Computed values

Within HISS, an As vacancy in the interface region of Al$_{2}$O$_{3}$ on As-terminated GaAs(001) (6.5 Å into the GaAs from interface 1, the upper As-terminated (001) face of GaAs against Al2O3, at a site bonded to 4 Ga) (remark: one site in one model; not converged with the cell's size; the same calculation in HSE06 missed its lab check) is found to have a Fermi level position above the GaAs VBM where the stable charge state changes between +1 and -1 of 0.96 eV.